Calculated properties

β-trisilicon tetranitride (P63/m, #176), P63 starting geometry by PBE+D3 -> energy per atom referenced to the P63/m structure 0.00 meV atom⁻¹